Computed values

At the r²SCAN+U level, AgCuF4 (P21/c) shows a largest atomic moment of 0.78 μB, a magnetisation of 0.00 T and a lead of parallel spins over the best other order of -35 meV per magnetic atom. According to HSE06, Rb2AlF5 (rubidium pentafluoroaluminate) (P4/mmm) has a calculated band gap of 8.33 eV. At the HSE06 level, KTbO2 (R-3m) (remark: 4f moments left out) shows a net moment of 0.00 μB per atom. According to r²SCAN+rVV10, CeHf7O16 (P1) has a bulk modulus of 220 GPa.